Computed values

We ran EAM (force field) on the (001) facet of A15 Fe (d_slab = 9.4 Å) and found that its surface energy per unit area is 2.17 J/m2. Experimentally, Fe (α (bcc), Im-3m) has a mean surface energy of 2.2 J/m². We ran r2SCAN on Cu7Ir in Fm-3m, cubic and found that its lattice parameter a is 7.249 Å.